Computed values

According to r²SCAN, L21 Cu2TiIn has a mean phonon frequency (Cu) of 136 cm-1, a mean phonon frequency (Ti) of 205 cm-1 and a mean phonon frequency (In) of 136 cm-1.
According to r²SCAN, inverse spinel CuGa2O4 (Imma) has a mean phonon frequency (Cu) of 222 cm-1, a mean phonon frequency (Ga) of 238 cm-1 and a mean phonon frequency (O) of 470 cm-1.
At the r²SCAN+U level, CaCoP4O12 (C2/c, monoclinic) shows a mean phonon frequency (Ca) of 231 cm-1, a mean phonon frequency (Co) of 200 cm-1, a mean phonon frequency (P) of 641 cm-1 and a mean phonon frequency (O) of 527 cm-1.
According to r²SCAN, Ca2GaRhO5 (Cmc2_1, orthorhombic) has a mean phonon frequency (Ca) of 224 cm-1, a mean phonon frequency (Ga) of 238 cm-1, a mean phonon frequency (Rh) of 244 cm-1 and a mean phonon frequency (O) of 437 cm-1.
According to r²SCAN+rVV10, CrAsS3 (Pnma, orthorhombic) has a mean phonon frequency (Cr) of 234 cm-1, a mean phonon frequency (As) of 149 cm-1 and a mean phonon frequency (S) of 261 cm-1.
At the r²SCAN level, Bi2O2Se (I4/mmm, tetragonal) shows a mean phonon frequency (Bi) of 89 cm-1, a mean phonon frequency (O) of 359 cm-1 and a mean phonon frequency (Se) of 94 cm-1.
At the r²SCAN level, Hf4CoP (P4/mcc, tetragonal) shows a mean phonon frequency (Hf) of 111 cm-1, a mean phonon frequency (Co) of 174 cm-1 and a mean phonon frequency (P) of 260 cm-1.
At the r²SCAN level, Ag2ZrTeO6 (R-3) shows a mean phonon frequency (Ag) of 92 cm-1, a mean phonon frequency (Zr) of 209 cm-1, a mean phonon frequency (Te) of 259 cm-1 and a mean phonon frequency (O) of 413 cm-1.
According to r²SCAN, NiGaS2 (I2_12_12_1, orthorhombic) has a mean phonon frequency of 223 cm-1, a Debye temperature of the mean phonon frequency of 428 K, a widest phonon gap of 56 cm-1, a zero point energy of 41.5 meV/atom and an isochoric specific heat at 298 K of 0.462 J/(g K).
According to r²SCAN+rVV10, chalcopyrite ZnGeSb2 (I-42d) has a mean phonon frequency (Zn) of 148 cm-1, a mean phonon frequency (Ge) of 176 cm-1 and a mean phonon frequency (Sb) of 127 cm-1.
At the r²SCAN level, chalcopyrite BeSnP2 shows a mean phonon frequency (Be) of 481 cm-1, a mean phonon frequency (Sn) of 143 cm-1 and a mean phonon frequency (P) of 299 cm-1.
At the r²SCAN+U+rVV10 level, CsMn4Cl9 (I4_1/a, tetragonal) shows a mean phonon frequency (Cs) of 48 cm-1, a mean phonon frequency (Mn) of 149 cm-1 and a mean phonon frequency (Cl) of 166 cm-1.
At the r²SCAN level, Zr4CuP (P4/mcc, tetragonal) shows a mean phonon frequency (Zr) of 150 cm-1, a mean phonon frequency (Cu) of 155 cm-1 and a mean phonon frequency (P) of 262 cm-1.
At the r²SCAN+rVV10 level, CrSnSe3 (P21/m) shows a mean phonon frequency of 149 cm-1, a Debye temperature of the mean phonon frequency of 285 K, a widest phonon gap of 0 cm-1, a zero point energy of 27.6 meV/atom and an isochoric specific heat at 298 K of 0.291 J/(g K).
According to r²SCAN, SrTiSi3O9 (P-6c2, hexagonal) has a mean phonon frequency (Sr) of 99 cm-1, a mean phonon frequency (Ti) of 328 cm-1, a mean phonon frequency (Si) of 595 cm-1 and a mean phonon frequency (O) of 508 cm-1.
According to r²SCAN, Zr6O11 (Pmm2) has a mean phonon frequency (Zr) of 202 cm-1 and a mean phonon frequency (O) of 436 cm-1.
At the r²SCAN+rVV10 level, CdBeTe2 (Pna2_1, orthorhombic) shows a mean phonon frequency (Cd) of 98 cm-1, a mean phonon frequency (Be) of 417 cm-1 and a mean phonon frequency (Te) of 113 cm-1.
At the r²SCAN level, orthorhombic perovskite KCaF3 shows a mean phonon frequency (K) of 120 cm-1, a mean phonon frequency (Ca) of 252 cm-1 and a mean phonon frequency (F) of 224 cm-1.
According to r²SCAN, SrTiN2 (P4/nmm, tetragonal) has a mean phonon frequency (Sr) of 131 cm-1, a mean phonon frequency (Ti) of 344 cm-1 and a mean phonon frequency (N) of 461 cm-1.
According to r²SCAN, CuFeCr4Se4S4 (F-43m) has a mean phonon frequency of 209 cm-1, a Debye temperature of the mean phonon frequency of 401 K, a widest phonon gap of 24 cm-1, a zero point energy of 38.9 meV/atom and an isochoric specific heat at 298 K of 0.412 J/(g K).
At the r²SCAN level, kyanite-type Al2GeO5 (P-1, triclinic) shows a mean phonon frequency (Al) of 425 cm-1, a mean phonon frequency (Ge) of 314 cm-1 and a mean phonon frequency (O) of 533 cm-1.
According to r²SCAN+U, monoclinic LaVO3 has a mean phonon frequency (La) of 126 cm-1, a mean phonon frequency (V) of 309 cm-1 and a mean phonon frequency (O) of 387 cm-1.
At the r²SCAN level, La3MnGaS7 (P63) shows a mean phonon frequency (La) of 104 cm-1, a mean phonon frequency (Mn) of 142 cm-1, a mean phonon frequency (Ga) of 186 cm-1 and a mean phonon frequency (S) of 226 cm-1.
At the r²SCAN+rVV10 level, Mg2Cd2Te3Se (C2, monoclinic) shows a mean phonon frequency (Mg) of 234 cm-1, a mean phonon frequency (Cd) of 95 cm-1, a mean phonon frequency (Te) of 102 cm-1 and a mean phonon frequency (Se) of 136 cm-1.